First-principles data

compound & space group & case & functional & remark & result \\
\hline
Ta$_2$TiSiC$_4$ & P3m1, no. 156 & P3m1 configuration, 10% heteroatomic pairs & DFT-PBEsol & doubtful: the average over energy may be far from the value at the Fermi level itself, and can even change the other way & near-Fermi-level density of states (DOS, window half-width ≈ 0.4 eV) 0.317 states/eV per atom \\
VF$_3$ (vanadium trifluoride) & Pm$\bar{3}$m, no. 221 & spiral order, spins rotating in 90° steps & DFT (LDA) & - & near-Fermi-level density of states (DOS, window half-width ≈ 0.4 eV) 0.630 states/eV per atom; max. atomic spin moment m$_s$ 1.427 Bohr magnetons; E − E(FM start) -3.671 meV per V atom \\
Cu$_2$HgGeS$_4$ & P1, no. 1 & - & WC & - & near-Fermi-level density of states (DOS, window half-width ≈ 0.4 eV) 0.228 states/eV per atom \\
WAlSe$_4$ & Pmmm, no. 47 & - & DFT (LDA) & - & near-Fermi-level density of states (DOS, window half-width ≈ 0.4 eV) 0.596 states/eV per atom \\
Ni9GeSb2 & P4/mmm & -2% uniaxial strain along [001] & DFT-PBEsol & - & near-Fermi-level density of states (DOS, window half-width ≈ 0.4 eV) 0.688 states/eV per atom; E$_{strain}$ 2.654 meV atom⁻¹; applied uniaxial stress (σ > 0 for tension) -3.480 GPa \\
Ti$_3$Ag$_3$Au & Amm2, no. 38 & - & optB88-vdW & - & near-Fermi-level density of states (DOS, window half-width ≈ 0.4 eV) 0.655 states/eV per atom; spin polarization P close to the Fermi level 8.99 %; max. atomic spin moment m$_s$ 0.505 Bohr magnetons \\
MoSi$_3$C$_4$ & Pmm2, no. 25 & Pm-ordered & DFT-r2SCAN & - & near-Fermi-level density of states (DOS, window half-width ≈ 0.4 eV) 0.275 states/eV per atom; ΔE relative to the Pmm2 configuration -0.001 meV atom⁻¹ \\
Hf$_4$MnGa & P4/mcc, no. 124 & - & DFT-r2SCAN & - & near-Fermi-level density of states (DOS, window half-width ≈ 0.4 eV) 1.103 states/eV per atom \\
Fe7Ni5 & Pmm2 & - & DFT-HSE06 & - & near-Fermi-level density of states (DOS, window half-width ≈ 0.4 eV) 0.346 states/eV per atom; spin polarization P close to the Fermi level -42.99 %; max. atomic spin moment m$_s$ 3.138 Bohr magnetons \\
SrNiPdGaSi & Pma2, no. 28 & - & DFT-HSE06 & - & near-Fermi-level density of states (DOS, window half-width ≈ 0.4 eV) 0.451 states/eV per atom \\
Zr$_2$TiCo$_2$Si$_3$ & Cmc2$_1$, no. 36 & ε$_{biax}$ = +2% in the (001) plane, all other strains zero & DFT-PBEsol & - & near-Fermi-level density of states (DOS, window half-width ≈ 0.4 eV) 0.806 states/eV per atom; E$_{strain}$ 14.41 meV atom⁻¹; mean biaxial stress (tension positive) 7.593 GPa \\
Co$_3$NiIn$_{12}$ & Amm2, no. 38 & at a pressure of 3 GPa & SG4 & - & near-Fermi-level density of states (DOS, window half-width ≈ 0.4 eV) 0.431 states/eV per atom \\